When interstitial oxygen just below the aluminum-terminated (110) surface of Al₃Ta (4.3 O/nm² adlayer (3 per cell), weakest-bound atom placed in its most stable position 2.15 to 5 Å beneath the surface, all others adsorbed) is calculated with rev-vdW-DF2, the vibrational frequency of O in the fixed host (lowest of three modes) is 226 cm⁻¹, the vibrational frequency of O in the fixed host (middle of three modes) is 260 cm⁻¹ and the vibrational frequency of O in the fixed host (highest of three modes) is 457 cm⁻¹.
When atomic O on the Ta(110) surface (1.6 O atoms/nm², most stable site) is calculated with rev-vdW-DF2, the vibrational frequency of O in the fixed host (lowest of three modes) is 324 cm⁻¹, the vibrational frequency of O in the fixed host (middle of three modes) is 382 cm⁻¹ and the vibrational frequency of O in the fixed host (highest of three modes) is 468 cm⁻¹.
When an added oxygen atom in amorphous Ti₃₅Si₂₂N₄₃ (in one cell, at the most stable site, with nearby atoms Si 1.71, Ti 2.09, Ti 2.14, Ti 2.17, Ti 2.30 Å away) is calculated with r2SCAN (remark: a most stable site has a host atom moved to another place, and a lower one may have been missed; a learned potential made the glass), the vibrational frequency of O in the fixed host (lowest of three modes) is 389 cm⁻¹, the vibrational frequency of O in the fixed host (middle of three modes) is 472 cm⁻¹ and the vibrational frequency of O in the fixed host (highest of three modes) is 669 cm⁻¹.
We ran r2SCAN on an extra O atom in amorphous Ta4N5 (in one cell, at the highest saddle of the easiest endless path, with nearby atoms Ta 1.96, Ta 1.96, Ta 2.07 Å away) (remark: a learned potential made the glass; no mode is imaginary here, as the unstable one also moves the host) and found that its vibrational frequency of O in the fixed host (lowest of three modes) is 282 cm⁻¹, its vibrational frequency of O in the fixed host (middle of three modes) is 678 cm⁻¹ and its vibrational frequency of O in the fixed host (highest of three modes) is 728 cm⁻¹.
We ran r2SCAN on an extra O atom in amorphous Ru50Ta50 (in one cell, at the highest saddle of the easiest endless path, with nearby atoms Ta 2.01, Ta 2.05, Ru 2.11, Ru 2.29 Å away) (remark: a learned potential made the glass; no mode is imaginary here, as the unstable one also moves the host) and found that its vibrational frequency of O in the fixed host (lowest of three modes) is 91 cm⁻¹, its vibrational frequency of O in the fixed host (middle of three modes) is 343 cm⁻¹ and its vibrational frequency of O in the fixed host (highest of three modes) is 596 cm⁻¹.
We ran rev-vdW-DF2 on an adatom of oxygen on the (100)-oriented palladium surface (1.6 O/nm², most stable site) and found that its vibrational frequency of O in the fixed host (lowest of three modes) is 229 cm⁻¹, its vibrational frequency of O in the fixed host (middle of three modes) is 233 cm⁻¹ and its vibrational frequency of O in the fixed host (highest of three modes) is 318 cm⁻¹.
When subsurface interstitial O under the Al/Ir-terminated IrAl(110) surface (the most weakly bound atom of an adsorbed layer of 5.9 O atoms/nm² (3 per cell), with the others left on the surface, most stable site 2.15 to 4.3 Å deep) is calculated with rev-vdW-DF2 (remark: a whole plane shifted sideways, so it may depend on the slab's size), the vibrational frequency of O in the fixed host (lowest of three modes) is 397 cm⁻¹, the vibrational frequency of O in the fixed host (middle of three modes) is 465 cm⁻¹ and the vibrational frequency of O in the fixed host (highest of three modes) is 639 cm⁻¹.
When an added oxygen atom in amorphous MoN (in one cell, at the most stable site, with nearby atoms Mo 2.10, Mo 2.12, Mo 2.21, Mo 2.25, Mo 2.37 Å away) is calculated with r2SCAN (remark: a most stable site has a host atom moved to another place, and a lower one may have been missed; a learned potential made the glass), the vibrational frequency of O in the fixed host (lowest of three modes) is 388 cm⁻¹, the vibrational frequency of O in the fixed host (middle of three modes) is 458 cm⁻¹ and the vibrational frequency of O in the fixed host (highest of three modes) is 520 cm⁻¹.
We ran r2SCAN on an added oxygen atom in amorphous Ru₃₇Ta₃₇N₂₆ (in one cell, at the most stable site, with nearby atoms Ta 1.98, Ta 2.03, Ta 2.03, Ru 2.13 Å away) (remark: a learned potential made the glass) and found that its vibrational frequency of O in the fixed host (lowest of three modes) is 374 cm⁻¹, its vibrational frequency of O in the fixed host (middle of three modes) is 547 cm⁻¹ and its vibrational frequency of O in the fixed host (highest of three modes) is 679 cm⁻¹.
We ran rev-vdW-DF2 on the transition state for diffusion of O into the Al-terminated θ-CuAl2(001) surface (weakest-bound atom of a 5.5 atoms/nm² O adlayer (4 per supercell), between its preferred adsorption site and its preferred subsurface site in the top 2.15 Å, others still adsorbed) and found that its vibrational frequency of O in the fixed host (lower of two modes across the path) is 387 cm⁻¹ and its vibrational frequency of O in the fixed host (higher of two modes across the path) is 579 cm⁻¹.
We ran rev-vdW-DF2 on an adatom of oxygen on the (110)-oriented copper surface (1.8 O/nm², most stable site) and found that its vibrational frequency of O in the fixed host (lowest of three modes) is 282 cm⁻¹, its vibrational frequency of O in the fixed host (middle of three modes) is 388 cm⁻¹ and its vibrational frequency of O in the fixed host (highest of three modes) is 426 cm⁻¹.
We ran rev-vdW-DF2 on O_ad on RhAl(110) (mixed Al/Rh termination) (4 O* per cell, areal density 5.3 nm⁻², weakest-binding O at its minimum-energy site, other O* staying adsorbed) and found that its vibrational frequency of O in the fixed host (lowest of three modes) is 177 cm⁻¹, its vibrational frequency of O in the fixed host (middle of three modes) is 472 cm⁻¹ and its vibrational frequency of O in the fixed host (highest of three modes) is 561 cm⁻¹.
We ran rev-vdW-DF2 on atomic O on the Ru/Si-terminated CsCl-type RuSi(110) surface (4 O* per cell, areal density 5.5 nm⁻², weakest-binding O at its minimum-energy site, other O* staying adsorbed) (remark: the layer reconstructs the surface, and other reconstructions may be lower) and found that its vibrational frequency of O in the fixed host (lowest of three modes) is 344 cm⁻¹, its vibrational frequency of O in the fixed host (middle of three modes) is 417 cm⁻¹ and its vibrational frequency of O in the fixed host (highest of three modes) is 715 cm⁻¹.
When atomic O on the stepped Ru(10-15) surface (1.0 O/nm², most stable site) is calculated with rev-vdW-DF2, the vibrational frequency of O in the fixed host (lowest of three modes) is 174 cm⁻¹, the vibrational frequency of O in the fixed host (middle of three modes) is 411 cm⁻¹ and the vibrational frequency of O in the fixed host (highest of three modes) is 559 cm⁻¹.
We ran r2SCAN on an added oxygen atom in amorphous Ta₄N (single-cell value, site of lowest energy, neighbors Ta (2.02 Å), Ta (2.05 Å), Ta (2.09 Å), Ta (2.14 Å)) (remark: a most stable site has a host atom moved to another place, and a lower one may have been missed; a learned potential made the glass) and found that its vibrational frequency of O in the fixed host (lowest of three modes) is 366 cm⁻¹, its vibrational frequency of O in the fixed host (middle of three modes) is 463 cm⁻¹ and its vibrational frequency of O in the fixed host (highest of three modes) is 645 cm⁻¹.
When an added oxygen atom in amorphous W₃₆Si₁₄N₅₀ (in one cell, at the highest saddle of the easiest endless path, with nearby atoms W 2.01, W 2.03, W 2.06, Si 2.11, N 2.23 Å away) is calculated with r2SCAN (remark: a learned potential made the glass; no mode is imaginary here, as the unstable one also moves the host), the vibrational frequency of O in the fixed host (lowest of three modes) is 390 cm⁻¹, the vibrational frequency of O in the fixed host (middle of three modes) is 588 cm⁻¹ and the vibrational frequency of O in the fixed host (highest of three modes) is 621 cm⁻¹.
When an adatom of oxygen on the (100)-oriented rhodium surface (6 O* per cell, areal density 10.4 nm⁻², weakest-binding O at its minimum-energy site, other O* staying adsorbed) is calculated with rev-vdW-DF2 (remark: the layer reconstructs the surface, and other reconstructions may be lower), the vibrational frequency of O in the fixed host (lowest of three modes) is 356 cm⁻¹, the vibrational frequency of O in the fixed host (middle of three modes) is 389 cm⁻¹ and the vibrational frequency of O in the fixed host (highest of three modes) is 470 cm⁻¹.
We ran rev-vdW-DF2 on subsurface interstitial O under the Si-terminated IrSi(011) surface (axes b < a < c, 1.3 O atoms/nm², most stable site up to 2.15 Å deep) and found that its vibrational frequency of O in the fixed host (lowest of three modes) is 271 cm⁻¹, its vibrational frequency of O in the fixed host (middle of three modes) is 608 cm⁻¹ and its vibrational frequency of O in the fixed host (highest of three modes) is 710 cm⁻¹.
When interstitial O in the subsurface of Co/Si-terminated CoSi(100) (areal oxygen concentration 1.3 nm⁻², lowest-energy configuration with the atom 2.15–4.3 Å below the surface) is calculated with rev-vdW-DF2, the vibrational frequency of O in the fixed host (lowest of three modes) is 504 cm⁻¹, the vibrational frequency of O in the fixed host (middle of three modes) is 604 cm⁻¹ and the vibrational frequency of O in the fixed host (highest of three modes) is 614 cm⁻¹.
When interstitial oxygen just below the silicon-terminated (011) surface of PtSi (axes b < a < c, the most weakly bound atom of an adsorbed layer of 10.1 O atoms/nm² (8 per cell), with the others left on the surface, most stable site up to 2.37 Å deep) is calculated with rev-vdW-DF2 (remark: a host atom moved far off its site; metastable, as a structure with a displaced host atom lies over 1 eV lower), the vibrational frequency of O in the fixed host (lowest of three modes) is 311 cm⁻¹, the vibrational frequency of O in the fixed host (middle of three modes) is 493 cm⁻¹ and the vibrational frequency of O in the fixed host (highest of three modes) is 604 cm⁻¹.
When subsurface interstitial O under the Si-terminated MnP-type RhSi(011) surface (axes b < a < c, 1.3 O atoms/nm², most stable site up to 2.15 Å deep) is calculated with rev-vdW-DF2, the vibrational frequency of O in the fixed host (lowest of three modes) is 232 cm⁻¹, the vibrational frequency of O in the fixed host (middle of three modes) is 618 cm⁻¹ and the vibrational frequency of O in the fixed host (highest of three modes) is 642 cm⁻¹.